DFT results

## trigonal ordered WSe<sub>1.5</sub>Te<sub>0.5</sub> [P3m1, No. 156], As atom occupying a Te lattice site, 1-in-4 replacement
PBE+D3(BJ) results
lattice constant a: 3.321 Å
lattice constant c: 12.93 Å
mean distance from the doped site to its 3 nearest neighbours: 2.559 Å
change in volume per atom: -1.404 %

## monoclinic palladium diphosphide [C2/c, No. 15], (100) surface plane, film thickness 5.9 Å
HSE06@PBE results
remark: doubtful: the step to a band edge, which was taken from another method's bands, may not hold here
theoretical smallest direct gap: 0.570 eV

## monoclinic ordered AlP<sub>0.8</sub>As<sub>0.2</sub> [Cm, No. 8], neutral Al monovacancy (next to 1 As and 3 P), relative to the pure elements, supercell of 30 atoms
PET-OMat-S (machine-learned potential) results
formation energy: 4.93 eV

## trigonal iron(II) iodide [P-3m1, No. 164], ultrathin sheet, layer count 2
DFT (LDA) results
density of states within about 0.2 eV of the Fermi level: 1.301 states/eV per atom
spin polarisation near the Fermi level: -94.97 %
largest spin moment on one atom: 3.383 μB

## orthorhombic ordered Hf<sub>0.5</sub>Ti<sub>0.5</sub>O<sub>2</sub> [P2<sub>1</sub>2<sub>1</sub>2, No. 18], (010) surface plane, film thickness 5.1 Å
MACE-MPA-0 (machine-learned potential) results
surface energy: 0.92 J/m2

## PbTi2SnO6 [P4mm]
HSEsol results
theoretical widest gap near the Fermi level: 1.909 eV
theoretical gap between filled and empty levels: 1.909 eV

## triclinic Al4 Mg1 [P-1, No. 2]
PET-OMAD-S (machine-learned potential) results
remark: doubtful
volume: 17.3 Å³/atom

## monoclinic Cd3 S1 Se3 Te2 Zn3 [Cm, No. 8]
Stillinger-Weber (force field) results
volume: 26.5 Å³/atom